First-principles data

| Crystal | Symmetry | Functional | Result |
|---|---|---|---|
| Mn3CoSi | P213 | r2SCAN | local magnetic moment on Co 0.53 μ_B; local magnetic moment on Si -0.06 μ_B |
| CaGd2Po4 | P2/m | HSE06 | calculated electronic band gap 0.95 eV |